Calculated properties

GGA-PBEsol gives CaCrS2 (P4/nmm) a density of 3.215 g/cm^3, an average nearest-neighbor distance ⟨dNN⟩ of 2.411 Å, a unit-cell edge length a of 4.365 Å, a lattice parameter c of 8.469 Å and a mean Ca-site bond distance (CN = 14) of 3.358 Å.

WC gives Ag4 Eu1 Mg2 (I4/mmm, no. 139) a magnetic moment of 1.0 Bohr magnetons per atom.

TASK predicts that Ca3HfTiO7 (I4mm) (at 16 GPa) has a calculated VBM–CBM gap of 2.8 eV.

revM06 gives C34H30N4S2 (P-1, no. 2) (at 4 gigapascals) (remark: doubtful) a calculated Eg^dir of 2.092 eV.